A Hg substitutional on Zn in Ni2AuZn (P4/mmm) (1 out of 8) was studied in GAM (remark: doubtful: it includes the strain energy of another functional's geometry), where its energy of substitution equals 1.48 eV.
Within rev-vdW-DF2, an Au substitutional on vanadium in CV2 (P-3m1) (1 out of 18) (remark: doubtful: it includes the strain energy of another functional's geometry) is found to have an energy of substitution of 2.93 eV.
Within PET-OMat-S+D3(BJ) (machine-learned potential), Sc substituting for Hf in CsRbAg2HfSe4 (P2) (1 in 4) is found to have an energy of substitution of 0.13 eV.
Within r2SCAN+rVV10, a Na substitutional on Ba (5-fold site) in Ba2OFAt (C2/m) (1 out of 12) is found to have an energy of substitution of 4.34 eV.
Within GAM, a Nb substitutional on Sn in copper zinc tin sulphide (Pmn2_1) (1 out of 4) (remark: doubtful: it includes the strain energy of another functional's geometry) is found to have an energy of substitution of -0.01 eV.
Within r2SCAN meta-GGA, a Pd substitutional on Cu (next to 12 Co, 3 Cu and 1 Nb) in TiNbCo8Cu2 (Cm) (1 out of 6) (remark: doubtful) is found to have an energy of substitution of -0.77 eV.
Within optB88-vdW, a S substitutional on N (site 1 of 4) in InAl2N2As (Cm) (1 out of 12) (remark: doubtful: it includes the strain energy of another functional's geometry) is found to have an energy of substitution of -0.12 eV.
Within rev-vdW-DF2, a Cl substitutional on S in tungsten sulfide selenide (P-6m2) (1 out of 8) is found to have an energy of substitution of 1.57 eV.
Within r2SCAN+SOC, a Ge substitutional on As (site 1 of 2) in Ga4As3Bi (C2) (1 out of 18) (remark: doubtful: it includes the strain energy of another functional's geometry) is found to have an energy of substitution of 0.69 eV.
An In substitutional on Cd (site 2 of 2) in Mg2Cd3S5 (R-3m) (1 out of 9) was studied in SG4, where its energy of substitution equals 0.24 eV.
Within MS-B86bl, a Pb substitutional on Zn in copper zinc silicon selenide (Pmn2_1) (1 out of 4) (remark: doubtful: it includes the strain energy of another functional's geometry) is found to have an energy of substitution of 0.98 eV.
Within SevenNet-l3i5 (machine-learned potential), a Fe substitutional on Mo (next to 12 Al) in TiMo2Al8 (Cm) (1 out of 10) is found to have an energy of substitution of 0.93 eV.
Within r2SCAN meta-GGA, an Al substitutional on In in InGaSb2 (I-42d) (1 out of 8) is found to have an energy of substitution of 0.00 eV.
A Bi substitutional on Te in Cs2PdSeTe (Cm) (1 out of 7) was studied in r2SCAN meta-GGA, where its energy of substitution equals 1.66 eV.
Within HSE06 hybrid DFT, a Sb substitutional on Te in Rb2Cu2HfTe4 (C222) (1 out of 16) is found to have an energy of substitution of 1.84 eV.
A Cd substitutional on Ga in Sc2Cu3Ga (R-3m) (1 out of 4) was studied in SevenNet-l3i5 (machine-learned potential), where its energy of substitution equals 0.95 eV.